Calculated properties

With PBEsol, we obtain for a neutral $\mathrm{V_{Al}}$ center in Al$_2$AuNb (P4/mmm) (32-atom supercell, referenced to the pure elements) a defect formation energy of 2.23 eV.